Q: What does SOGGA give for a neutral Pd vacancy (VPd) (site 5 of 5) in Pd14CrTe (space group P4/mmm) (32-atom host supercell)?
A: The density of states within about 0.4 eV of the Fermi level is 1.217 states/eV per atom, the spin polarisation near the Fermi level is 18.71 %, the net spin moment of the cell is 5.194 μB and the largest spin moment on one atom is 2.967 μB.

Task: estimate the v2-sregTM result for the (001) surface of Mg4In4Sn (space group I4/mmm) (8.8 Å film).
Answer: work function 3.95 eV

Task: estimate the r²SCAN+rVV10 result for a neutral Ba vacancy in Ba2LaNbO6 (space group P21/c) (40-atom cell) (remark: doubtful).
Answer: net spin moment of the cell 2 μB

Task: estimate the DFT (r2SCAN) result for ZnAu2Ni (space group P4/mmm).
Answer: lattice constant a 3.959 Å and lattice constant c 3.741 Å

Q: What does DFT (r2SCAN) give for the (100) NbW2TiO8 surface (space group Cmm2) (10.1 Å thin film)?
A: The density of states within about 0.2 eV of the Fermi level is 0.366 states/eV per atom.

Task: estimate the rMGGAC result for Te substituting for Se (site 4 of 7) in TaW3SSe7 (space group Cm) (14.3% Te).
Answer: density of states within about 0.4 eV of the Fermi level 0.265 states/eV per atom

Q: What does DFT (LDA) give for a neutral Nb-on-Zr antisite in ZrNbGe2Sb2 (space group P4mm) (24-atom cell)?
A: The density of states within about 0.4 eV of the Fermi level is 0.326 states/eV per atom.

Task: estimate the DFT (PBEsol) result for In incorporated on the Pd sublattice (InPd) in Zn3Pd2PtZr3 (space group P31m) (1 out of 6).
Answer: substitution energy 1.20 eV

Q: What does DFT (r2SCAN) give for CrCoP2 (space group P21/m)?
A: The lattice constant a is 5.170 Å, the lattice constant b is 3.105 Å, the lattice constant c is 5.796 Å and the β of the conventional cell is 90.39 °.

Q: What does DFT (LDA) give for W incorporated on the Cu sublattice (WCu) in L10 CuAu (1 out of 16) (remark: doubtful: it includes the strain energy of another functional's geometry)?
A: The substitution energy is 2.01 eV.

Task: estimate the hybrid DFT (HSE06) result for the (100) surface of Pt4Cu (space group I4/m) (9.1 Å film) (remark: doubtful: it includes the strain energy of another functional's geometry).
Answer: surface energy 2.30 J/m²

Task: estimate the rVV10 result for an atomically thin sheet of VZr3Te8 (space group R-3m) (1L nanosheet).
Answer: density of states within about 0.2 eV of the Fermi level 0.508 states/eV per atom, spin polarisation near the Fermi level 61.51 % and largest spin moment on one atom 1.677 μB